{"formula": "CH₂CN* → CH₂* + CN* reaction on silicon-terminated IrSi(011) (axes b < a < c)", "xc": "rev-vdW-DF2", "remark": "this method missed its lab check; the barrier may be far too high, as the path may not begin at the reactant's lowest pose", "forward barrier Ea,fwd, referenced to the adsorbed reactant [eV]": 1.43}
{"formula": "aqueous Si-C hydrolysis of low-k OSG (cluster model Si(OSiH₃)₃-CH₃)", "case": "3 further explicit waters, in pure water, associative path", "xc": "PBE0-D3(BJ)/SMD//B3LYP-D4", "remark": "this method missed its lab check; a structure keeps a stray imaginary mode", "free energy ΔG of the reaction intermediate referenced to infinitely separated reactants (adduct, 25 °C) [kJ mol⁻¹]": 98.7}
{"formula": "wurtzite GaN", "case": "Re_Ga defect, net spin 2 μB at charge +2 and 1 μB at charge +1", "xc": "r²SCAN", "remark": "this method missed its lab check", "(+2/+1) defect level above the top of the valence band [eV]": 1.63, "(+2/+1) defect level below the bottom of the conduction band [eV]": 0.74}
{"formula": "wurtzite AlN with Be on 8.33% of the cation sites and Hf on 8.33% of the cation sites", "case": "stress-free, one quasi-random Al40Be4Hf4N48 cell, single domain", "xc": "r2SCAN+rVV10", "remark": "not checked against measurements", "C11 [GPa]": 369, "C12 [GPa]": 141, "C13 [GPa]": 119, "C33 [GPa]": 310, "C44 [GPa]": 112}